First-principles data

Crystal  Space group  Theory  Small-sphere absorption in water over the 400–700 nm range [μm²/μm³]  Small-sphere absorption in water over the 700–1350 nm range [μm²/μm³]
BaCaSn3  Cmcm  DFT (r2SCAN)  14  7.5
orthorhombic Nb-W compound NbW  #65  DFT (r2SCAN)  12  4.3
orthorhombic lanthanum copper silicide LaCuSi3  #65  DFT (r2SCAN)  15  4.9
monoclinic Ba-Mg-Zn compound Ba3Mg2Zn4  #12  DFT (r2SCAN)  28  5.6
tetragonal ZrSiSb  #129  DFT (r2SCAN)  8.7  5.8
Sn4Bi  P21/c  r2SCAN+rVV10  6.5  1.2
Pt3Sn4  C2/m  DFT (r2SCAN)  13  4.7
rhombohedral cobalt iron nitride CoFeN2  #160  DFT (r2SCAN)  16  5.1
rhombohedral Ag-Au-Zn compound AgAu4Zn10  #166  DFT (r2SCAN)  18  1.7
hexagonal rhodium tin boride Rh6Sn5B2  #189  DFT (r2SCAN)  13  6.3
orthorhombic lanthanum palladium germanide La5PdGe2  #55  DFT (r2SCAN)  18  5.5
hexagonal Cu2SbTe2  #194  r2SCAN+rVV10  15  3.2